Simulation summary

diffusion of Mn along the Cu(111)–Mo(110) coincidence boundary (10:8 coincidence cell, rotation angle 5.3°, Mo strained by 0.3% and -1.7%) was studied in RPBE (remark: the same calculation in r2SCAN missed its lab check; an idealized interface), where its substitutional Mn energy relative to the most stable Mn site there equals 0.00 eV and its E(Mn_Cu + V_Cu pair) − E(most stable Mn state there) equals 0.92 eV.
Mn diffusion along the coincidence interface of Cu(111) with two sheets of graphene (12 surface cells on 13 of graphene, rotated 16.1°, with graphene strained by -1.5% and -1.5%) was studied in r²SCAN+rVV10 (remark: the same calculation in r2SCAN missed its lab check; an idealized interface), where its substitutional Mn energy relative to the most stable Mn site there equals 0.00 eV, its E(Mn_Cu + V_Cu pair) − E(most stable Mn state there) equals 0.92 eV and its excess energy of interstitial or interstitialcy Mn over the most favorable Mn state there equals 0.89 eV.